Formula; Case; Functional; Closest-contact distance between adsorbate H and surface O atoms not bonded to each other [Å]; Largest Δd(H-H) on adsorption [Å]
H₂ on a Ge(100)-(2×1) slab whose dimers each hold one OH and one H, with all OH on the same side of the row; coverage 0.78 × 10¹⁴ cm⁻², molecular state; r2SCAN+rVV10; 2.48; 0.006